1. Mg3Mo2Al18 (space group Fd-3m), (110) surface, ending in half a plane of Al over half a plane of MgMo, 2 Al, 2 Al, half a plane of Al and Mg2MoAl4: r²SCAN tensile surface stress averaged over directions 2.0 N/m
2. Cu(IO3)2 (space group P21/m), (100) surface, ending in O over I and 4 O: r²SCAN+rVV10 tensile surface stress averaged over directions 0.5 N/m
3. NdZnAsO(100) surface (space group P4/nmm), NdZnAsO termination above NdZnAsO: r²SCAN (remark: 4f levels left out) tensile surface stress averaged over directions 0.2 N/m
4. strontium manganese antimonide (SrMnSb2) (space group P4/nmm), (100) facet, SrMnSb2 termination above SrMnSb2: r²SCAN+rVV10 tensile surface stress averaged over directions 0.2 N/m
5. SrAgBi intermetallic (space group P63/mmc), (0001) facet, half a plane of Sr termination above AgBi: r²SCAN+rVV10 tensile surface stress averaged over directions -0.3 N/m
6. ruthenium iridium oxide (RuIrO4) (space group I41md), (100) facet, O termination above RuIrO2: r²SCAN tensile surface stress averaged over directions 1.0 N/m
7. LaAsO3 (space group P21/m), (001) surface, ending in O over As: r²SCAN tensile surface stress averaged over directions 0.7 N/m
8. CaAuIn intermetallic (space group Pnma), (100) facet, Ca termination above In: r²SCAN tensile surface stress averaged over directions 0.3 N/m
9. Y4Co4Ga intermetallic (space group C2/m), (001) facet, YCo termination above Y: r²SCAN tensile surface stress averaged over directions 1.3 N/m
10. Ba2SiSe4 (space group P21/m), (10-1) surface, ending in Ba over Se: r²SCAN+rVV10 tensile surface stress averaged over directions 0.2 N/m
11. Cu2BeSiSe4(101) surface (space group I-42m), half a plane of Be termination above Se: r²SCAN tensile surface stress averaged over directions -0.3 N/m
12. C12H10Cl3N2Sb(1-11) surface (space group P-1), H (out of CH2) termination above HCl, H, H, half a plane of C4H2, C2Cl, CH (out of CH2) and C: r²SCAN+rVV10 tensile surface stress averaged over directions 0.0 N/m
13. scandium cobalt germanide (ScCoGe) (space group Pnma), (100) facet, Sc termination above Co: r²SCAN tensile surface stress averaged over directions 1.5 N/m
14. MgHf2Rh4Zn intermetallic (space group R-3m), (01-18) facet, MgHf2Rh4Zn termination above MgHf2Rh4Zn: r²SCAN tensile surface stress averaged over directions 2.7 N/m
15. niobium iridium indium antimonide (Nb2Ir2InSb) (space group I-42d), (101) facet, half a plane of Ir termination above NbSb: r²SCAN tensile surface stress averaged over directions 2.2 N/m
16. titanium phosphide (TiP2) (space group Pnma), (210) facet, half a plane of P termination above P: r²SCAN tensile surface stress averaged over directions 1.1 N/m
17. lanthanum ruthenium silicide (LaRuSi2) (space group P21/m), (100) facet, La termination above Si: r²SCAN tensile surface stress averaged over directions 1.3 N/m
18. niobium carbide (Nb2C) (space group P-3m1), (01-11) facet, Nb termination above C: r²SCAN tensile surface stress averaged over directions 2.6 N/m
19. copper oxide (Cu2O) (space group I41/amd), (001) facet, Cu termination above O: r²SCAN tensile surface stress averaged over directions 1.3 N/m
20. titanium indium oxide (Ti6In2O) (space group C2/m), (001) facet, half a plane of O termination above Ti3In: r²SCAN tensile surface stress averaged over directions 0.6 N/m
21. CrSn2 intermetallic (space group Fddd), (010) facet, half a plane of Cr2Sn2 termination above Sn, Sn, Cr2Sn2 and Sn: r²SCAN tensile surface stress averaged over directions 1.2 N/m
22. Th2Ag intermetallic (space group I4/mcm), (101) facet, Th termination above Ag: r²SCAN tensile surface stress averaged over directions 1.4 N/m
23. SrSn4 intermetallic (space group Cmcm), (010) facet, 2 Sn termination above Sr: r²SCAN tensile surface stress averaged over directions -0.6 N/m
24. Mn(SO4)2(110) surface (space group C2/m), O termination above O and S: r²SCAN+U+rVV10 tensile surface stress averaged over directions 0.0 N/m
25. stannite Ag2ZnSnS4(110) surface, half a plane of Ag2S2 termination above ZnSnS2: r²SCAN tensile surface stress averaged over directions 0.4 N/m
26. Y7Rh3 (space group P63mc), (10-10) surface, ending in Y over 2 Y: r²SCAN tensile surface stress averaged over directions 0.4 N/m
27. NiGa5 intermetallic (space group I4/mcm), (101) facet, half a plane of Ga termination above Ga, Ni, Ga, 3 Ga and Ga: r²SCAN tensile surface stress averaged over directions 1.7 N/m
28. molybdenum carbide (Mo2C) (space group P-31m), (11-21) facet, half a plane of C termination above 3 Mo: r²SCAN tensile surface stress averaged over directions 1.8 N/m
29. cobalt nickel arsenide (CoNiAs4) (space group P2/m), (110) facet, 2 As termination above CoNi: r²SCAN tensile surface stress averaged over directions -0.2 N/m
30. lanthanum niobium nitride (La3Nb2N6) (space group I4/mmm), (101) facet, NbN termination above N: r²SCAN tensile surface stress averaged over directions 2.3 N/m
31. barium zinc silicide (Ba3Zn4Si2) (space group C2/m), (100) facet, half a plane of Ba termination above Zn and Si: r²SCAN tensile surface stress averaged over directions 0.1 N/m
32. Ni2Ga intermetallic (space group P63/mmc), (11-20) facet, Ni2Ga termination above Ni2Ga: r²SCAN tensile surface stress averaged over directions 4.0 N/m